First-principles data

Q: What does DFT (PBEsol) give for the (021) surface plane of orthorhombic ZrGeSi in Cmcm, #63?
A: The vacuum work function is 4.71 eV.

Task: estimate the r2SCAN meta-GGA result for the (113) surface plane of tetragonal Ca6NiAu5 intermetallic in P4/mmm, #123 (spin-restricted).
Answer: vacuum work function 2.81 eV

Task: estimate the r2SCAN+rVV10 result for the (0001) surface plane of rhombohedral cesium lanthanum yttrium telluride (CsLa2Y2Te5) in R-3m, #166.
Answer: vacuum work function 1.75 eV

Task: estimate the r2SCAN meta-GGA result for the (110) surface plane of orthorhombic thorium titanium nitride (ThTiN2) in Pnma, #62.
Answer: vacuum work function 2.49 eV

Q: What does r2SCAN meta-GGA give for the (10-14) surface plane of rhombohedral LaMg2Ni9 intermetallic in R-3m, #166?
A: The vacuum work function is 3.90 eV.

Task: estimate the r2SCAN meta-GGA result for the (10-12) surface plane of hexagonal vanadium boride (VB3) in P6_3/mmc, #194.
Answer: vacuum work function 4.98 eV

Q: What does RPBE give for the (061) surface of CoPd in Cmcm?
A: The vacuum work function is 4.59 eV.

Task: estimate the r2SCAN meta-GGA result for the (-125) surface plane of triclinic titanium carbide (Ti7C6) in P-1, #2.
Answer: vacuum work function 3.99 eV

Task: estimate the r2SCAN meta-GGA result for the (103) surface of LuTi2N2 in Immm.
Answer: vacuum work function 3.07 eV

Task: estimate the DFT (PBEsol) result for the (10-3) surface of SrY9Ga2S8 in P2/m.
Answer: vacuum work function 2.99 eV

Q: What does r2SCAN+D4 give for the (0001) surface of NdSiC6 in P6/mmm?
A: The vacuum work function is 3.24 eV.

Task: estimate the r2SCAN meta-GGA result for the (10-11) surface plane of hexagonal NaYPt6Au2B2 in P6/mmm, #191.
Answer: vacuum work function 4.51 eV

Q: What does r2SCAN meta-GGA give for the (0001) surface plane of rhombohedral Pt4Cu3 intermetallic in R-3m, #166?
A: The vacuum work function is 5.71 eV.

Q: What does r2SCAN meta-GGA give for the (110) surface of OsPt3Si2 in P-4m2?
A: The vacuum work function is 5.05 eV.

Task: estimate the r2SCAN+rVV10 result for the (301) surface plane of tetragonal cesium gold hydride (Cs2AuH2) in I4/mmm, #139.
Answer: vacuum work function 1.84 eV

Q: What does r2SCAN+rVV10 give for the (100) surface plane of monoclinic lanthanum rhodium carbide (La3RhC4) in C2/m, #12?
A: The vacuum work function is 2.64 eV.